Simulation summary

- Al2O3 film on the In0.5Ga0.5As(110) substrate, As atom (bonded to 2 Ga at 2.44 to 2.47 Å and 1 In at 2.63 Å; 1.6 Å from the defect's centre; 0.6 Å into the In0.5Ga0.5As from the interface) at an As dangling bond (backed by two Ga and one In) with added F (charge -2; 1.7 Å into the In0.5Ga0.5As from the interface) in a stack: r²SCAN ΔSCF on HSE06 geometries (remark: atoms' shifts narrowly missed their lab check; one small model of the interface; the alloy is an ordered stand-in; the passivant doesn't stay bonded at the defect; the defect has rebonded away from its first site) As 3d core-level shift relative to the same atom in the defect-free structure -1.46 eV
- amorphous Ga-Zn-O with Ga:Zn = 5:1, O atom (bonded to 2 Ga and 1 Zn at 1.78 to 2.32 Å), undefected host, quenched structure no. 5: r2SCAN (remark: such values missed their lab check; a learned potential made the glass) electric quadrupole coupling constant C_Q of the O-17 nucleus 5.32 MHz, asymmetry ηQ of the quadrupole coupling tensor 0.70
- hydroxylated monoclinic HfO2(-111), with 2.3 terminal OH and 2.3 bridging OH per nm², reaction O-BCl2* + H2O → O-BCl(OH)* + HCl (co-reactant's ligand exchange; following O-H* + BCl3 → O-BCl2* + HCl; the grafted B is bonded to two O of the surface), 1.31 nm² cell: transition-state theory on HSE06-D3(BJ)//r²SCAN+rVV10 (remark: r2SCAN+rVV10 missed its lab check on barriers; the barrier may be largely the molecule's release from another site; the reference surface relaxed to a lower form) log10 of the reaction rate per free site (s⁻¹) from the gas phase at 1 Torr and 300 °C -1.0, log10 of the reaction rate per free site (s⁻¹) from the gas phase at 1 Torr and 400 °C -0.4, log10 surface reaction rate constant (s⁻¹, from the adsorbed state, 100 °C) -7.6, log10 surface reaction rate constant (s⁻¹, from the adsorbed state, 200 °C) -3.1, log10 surface reaction rate constant (s⁻¹, from the adsorbed state, 300 °C) -0.1, log10 surface reaction rate constant (s⁻¹, from the adsorbed state, 400 °C) 2.0
- MFM capacitor at V = 0 (film: Pca21 HfO2 (001), both electrodes: TiN (111) with Ti termination), 8 cation planes thick, rock-salt TiN strained to fit the film, abrupt single-domain model, polarization counted from cubic fluorite, with 1/2 O removed and 1/2 F added for each outermost cation at its top interface, polarized away from the top interface, at the interface that the polarization points toward: r²SCAN+rVV10 (remark: not checked against measurements) interfacial O–Ti contact density (O in the film, Ti in the electrode) 12.7 per nm², shortest distance from a film oxygen atom to an electrode titanium atom 1.97 Å, average length of interfacial contacts between O atoms of the film and Ti atoms of the electrode 2.12 Å, interfacial Hf–Ti contact density (Hf in the film, Ti in the electrode) 28.0 per nm², shortest distance from a film hafnium atom to an electrode titanium atom 2.84 Å, average length of interfacial contacts between Hf atoms of the film and Ti atoms of the electrode 3.30 Å
- rutile germanium dioxide [P42/mnm, No. 136], Hg_{Ge} defect, charge -1, spin 1/2, about D2h symmetry, nucleus: O with 3 Ge at 1.87 to 1.90 Å, 4.46 Å from the atom with the most spin, mean of 8 alike: HSE06 ¹⁷O principal hyperfine coupling constant (smallest in magnitude) -0.39 MHz, ¹⁷O principal hyperfine coupling constant (middle by magnitude) -0.49 MHz, ¹⁷O A-tensor eigenvalue of largest magnitude -4.90 MHz, A_iso^core(¹⁷O) 1.08 MHz
- reaction Mo((CH3)3CN)2(N(CH3)2)2* → Mo((CH3)3CN)2(CH3NCH2)(N(CH3)2)* + H* on Si-terminated tetragonal MoSi2(112) precovered with 19.4 Mo per nm², simulation cell of 1.65 nm² in the surface plane: harmonic transition-state theory on optB88-vdW//rev-vdW-DF2 (remark: the same calculation in rev-vdW-DF2 missed its lab check on clean surfaces' barriers; only an estimate, as no saddle converged; may be too fast, as any rise to the separated fragments isn't counted) log10 γ at 300 °C, γ = reaction probability per gas-surface collision 0.0
- gas-phase dissociative electron attachment e⁻ + SeCl(NHtBu) → SeCl + NHtBu⁻: CCSD(T)//ωB97X-D3(BJ) (remark: not checked against measurements) 0 K thermochemical limit for the reaction 1.77 eV
- HfO2 (Pca2₁) doped with Ce at 12.5% of the cation sublattice, uniform switching with polar-spacer interchange, (001) film, ε_biax = -2%, one quasirandom Hf28Ce4O64 cell: r²SCAN+rVV10 (remark: this method missed its lab check; real films switch at far lower fields) intrinsic coercive field from max. dE/dP along the path, forward switching 15.3 MV/cm, theoretical intrinsic coercivity from the steepest slope of the polarization-reversal path, backward 13.7 MV/cm
- aqueous oxidation of the Si-Si bond of SiF3-SiF3 (a cluster model of silicon) by peracetic acid, 3 more waters included explicitly, 1 mol dm⁻³ etchant, oxidation proceeds stepwise: B3LYP-D4/C-PCM (remark: this method missed its lab check) Gibbs free energy increase at 25 °C between the two points that define the ωB97M-V barrier 18.9 kJ mol⁻¹
- CH2CH2I on the (110) surface of molybdenum precovered with 5.3 iodine atoms per nm², simulation cell of 1.12 nm² in the surface plane: rev-vdW-DF2 (remark: the layer rearranges into a higher form than its reference, and a lower one may exist) shortest adsorbate-to-substrate C–Mo bond distance 2.29 Å, length of the longest C-H bond within the adsorbed species 1.12 Å, d(C–C) in the adsorbate 1.49 Å, r(C–I) within the adsorbate 2.24 Å
- antipolar orthorhombic (Pbca) ZrO2 doped with 3.12 cat.% Be, charge-compensated by oxygen vacancies on 1.56% of the O sites, coherent with the (111) plane of the polar phase at -2% biaxial strain, in its own most stable orientation, one SQS supercell (Zr31BeO63): r²SCAN+rVV10 mean qB(Be) 1.76 e, mean qB(Zr) 2.68 e, mean qB(O) -1.35 e
- gaseous Y(MeCp)3, name: tris(methylcyclopentadienyl)yttrium: binary-encounter-Bethe (BEB) theory on G0W0 levels//ωB97X-D3(BJ) (remark: not checked against measurements) k_ion (Maxwellian electrons, kBT = 2 eV) 2.9e-15 m³/s, k_ion (Maxwellian electrons, kBT = 3 eV) 1.7e-14 m³/s, k_ion (Maxwellian electrons, kBT = 5 eV) 8.7e-14 m³/s, k_ion (Maxwellian electrons, kBT = 10 eV) 3.9e-13 m³/s
- amorphous In-Zn-O with In:Zn = 2:1, O atom (bonded to 3 In and 1 Zn; 3.08 Å from the defect) at an O vacancy holding two H (charge +2; as one H on metal and a hydroxyl; the missing O was bonded to 1 In and 2 Zn; nearest metals Zn at 1.7 Å, In at 2.1 Å, Zn at 2.5 Å, In at 3.4 Å and In at 3.5 Å): LAK on r²SCAN geometries (remark: such values missed their lab check; a learned potential made the glass; the sign means little, as η is near 1) electric quadrupole coupling constant C_Q of the O-17 nucleus 2.55 MHz
- reaction Ru(cyclo[CH2CHCHCHCHCH])* → Ru* + cyclo[CH2CHCHCHCHCH]* on Ru(0001) precovered with 3.9 CO per nm², simulation cell of 1.02 nm² in the surface plane: optB88-vdW//rev-vdW-DF2 (remark: the same calculation in rev-vdW-DF2 missed its lab check on clean surfaces' barriers; the clean surface's value is doubtful; DFT didn't follow the whole path; it binds differently on the clean surface) ΔΔE_TS (covered − clean, each vs. gas phase) 0.05 eV
- initially bare Ir(100), after adsorbing 6.8 F per nm², removal of one surface atom as IrF4(g), 1.18 nm² cell: RPBE//r²SCAN+rVV10 (remark: not checked against measurements; an upper bound) ΔE_rem (minimum over sites found, any ligands supplied by the surface) 3.31 eV
- a-InGaZnO (In:Ga:Zn = 1:3:6), Ga atom (bonded to 4 O at 1.81 to 1.86 Å), undefected host, quenched structure no. 7: HSE06 on r²SCAN geometries (remark: such values missed their lab check; a learned potential made the glass) ⁷¹Ga QCC (C_Q) -13.6 MHz
- splitting of adsorbed SiI3N(C(CH3)(NCH3))(CH3) into surface-bound SiI3 and N,N'-dimethylacetamidinate fragments on the CoSi2(110) face terminated by both cobalt and silicon, Me-amd: N,N'-dimethylacetamidinate: RPBE//rev-vdW-DF2 (remark: the saddle is mainly another motion than the bond's breaking; further bonds break past the saddle; the top lies below the separated reactants or products) apparent activation energy relative to the gas-phase reactant 1.29 eV
- HfO2 + 3.12 at.% Al + 3.12 at.% V (cation basis), orthorhombic Pbca, antipolar, σ = 0, single SQS configuration, Hf30AlVO64: r²SCAN+rVV10 mean qB(Al) 2.60 e, mean qB(Hf) 2.73 e, mean qB(V) 2.33 e, mean qB(O) -1.36 e
- a bilayer of GaSe-type Ga2SSe (Se-Ga-Ga-S from the bottom) on PtSe2 sliding from AbC AccA to AbC BaaB stacking, sites lettered from the bottom, anions in capitals, strained to a common lattice: rev-vdW-DF2 (remark: not checked against measurements) unit cell length a 3.702 Å, change in the potential step ΔV = V(vacuum above) − V(vacuum below) -120.1 mV, switchable 2D polarisation (half the magnitude of the change in vertical dipole per unit area) 0.532 pC/m
- amorphous In-Ga-O with In:Ga = 2:1, In atom (bonded to 5 O; 3.34 Å from the defect) at interstitial H (charge -1; as H on metal; nearest metals Ga at 1.7 Å, In at 2.2 Å, In at 2.8 Å, Ga at 2.9 Å and Ga at 3.1 Å): r2SCAN (remark: such values missed their lab check, which had only other elements; a learned potential made the glass; the structure isn't a minimum in HSE06; usually not the lowest form at this charge) QCC C_Q for In-115 185 MHz, asymmetry ηQ of the quadrupole coupling tensor 0.84
- S diffusion along the coincidence interface of Rh(111) with N-terminated wurtzite AlN(000-1), surface cell ratio 4:3, misorientation 30°, ε1 = -0.1% and ε2 = -0.1% in AlN: PBEsol (remark: the same calculation in r2SCAN missed its lab check; an idealized interface; may depend on the cell's width) E_seg relative to the most stable bulk Rh site (negative = bound) -1.64 eV
- MoF6* + SiH3* → MoF5* + SiH3F* step on the (110) surface of Mo5Si3 with Si termination: rev-vdW-DF2 (remark: a lower path, on which other bonds change too, may exist; further bonds break past the saddle) d(Mo–F) at the transition state for the bond being cleaved 3.65 Å, F-Si bond length in the transition state (forming bond) 3.02 Å, magnitude of the imaginary vibrational wavenumber at the saddle point, slab kept rigid 69 cm⁻¹, net atomic Bader charges summed over the adsorbate in the transition state -1.89 e, ΔZPE‡ (forward) -0.06 eV
- SiH3OCH(CH3)2 adsorbed on the (131) surface of C54-phase TiSi2 with mixed Si/Ti termination (lattice parameters a < b < c): RPBE//rev-vdW-DF2 (remark: the same calculation in rev-vdW-DF2 missed its lab check; some starts fell apart, so it may be short-lived) adsorbate binding energy (negative = attractive) -0.71 eV, formation energy relative to CH4(g), H2O(g), SiH4(g) and H2(g) 1.40 eV
- BN (boron nitride) [F-43m, No. 216], Mo_{i} defect, zero net charge: PBEsol (partly with r²SCAN force constants) + T-matrix and Boltzmann transport (remark: the same calculation in r2SCAN missed its lab check; from a small supercell, whose images affect the defect strongly) defect concentration nd that lowers κL by 10% at 300 K 1e+18 cm⁻³, defect concentration nd that lowers κL by 50% at 300 K 1.5e+19 cm⁻³
- bcc Fe [Im-3m], Mg on Fe's site: PBEsol solute local moment 0.0 Bohr magnetons, difference in total spin moment between the defective and perfect supercells, M(defect) − M(perfect) -4.1 Bohr magnetons
- AuCu3 [Pm-3m, No. 221], (100) surface, L12 structure, 18.7 Å slab, relaxed in the 1×1 cell, cut between atomic planes 1.87 Å apart, with Cu outermost on one side and Cu and Au on the other, on the side cut with Cu and Au outermost, for the outermost Au atom: r2SCAN z − z_bulk (z along the outward surface normal) 0.00 Å, in-plane displacement from the bulk position 0.00 Å, Bader effective charge Q -0.46 e, shortest Au-Cu interatomic distance 2.637 Å
- distorted cubic TaN(100) without adsorbates, F atom (bonded to B) of intact adsorbed BF3, coverage 0.65 × 10¹⁴ cm⁻²: PBEsol ΔSCF on r²SCAN+rVV10 geometries (remark: not checked against measurements; the thin slab distorts; the surface is metastable, as it has a lower form; the slab is probably too thin, so it may be 0.4 eV off) BE(F 1s) + Φ(adsorbate-free surface) − BE(F 1s, F bonded to B in BF3 gas) -4.24 eV
- SiO2(101) (α-cristobalite, 4.9 single silanols/nm²), band of the O-H stretch of OH bonded to Hf and Si (one mode per cell) at the reacting site after the step O-HfCl3* + O → O-HfOCl2* + Cl (earlier: HfCl4 binds at O-H and loses Cl as HCl), lateral cell size 1.6 nm²: rev-vdW-DF2 (remark: not checked against measurements; the product may have lower forms) infrared band strength per cell for out-of-plane polarisation 5.3 km/mol
- near-interface oxygen vacancy in a-La2O3/a-HfO2, distance to interface 2 = 5.2 Å, in a-HfO2, Hf coordination number 3: TASK (remark: one site in one model; includes a wider rearrangement of the stack; not converged with the cell's size; the same calculation in HSE06 missed its lab check) effective correlation energy U (negative for negative-U behavior), charge state 0 0.54 eV
- amorphous In-Zn-O with In:Zn = 1:5, Zn atom (bonded to 4 O; 3.66 Å from the defect) at interstitial H (charge -1; as H on metal; nearest metals Zn at 1.6 Å, Zn at 1.7 Å, Zn at 2.9 Å, Zn at 3.2 Å and Zn at 3.2 Å): r2SCAN (remark: such values missed their lab check; a learned potential made the glass; usually not the lowest form at this charge; includes a lasting rearrangement of the glass) ⁶⁷Zn quadrupolar coupling constant C_Q 16.5 MHz, asymmetry ηQ of the quadrupole coupling tensor 0.58
- F⁻ attack on Si(SiH3)3–H (molecular model of silicon) in water with rupture of the Si–H bond, etchant at 1 mol/L, no additional explicit waters, associative path: ωB97M-V/C-PCM//B3LYP-D4 (remark: this method missed its lab check; rough, as its top isn't a saddle; with so few waters the barrier may be far off) Gibbs energy of activation at 25 °C taken as the largest increase from the reactants or any preceding minimum 97.0 kJ mol⁻¹, log10 of the per-bond transition state theory rate in s⁻¹ at 25 °C in 1 M etchant -4.2
- Rh (rhodium) [Fm-3m, No. 225], v_{Rh}-N_{i} pair: r2SCAN (remark: not checked against measurements) formation energy above that of the most favorable N site 0.94 eV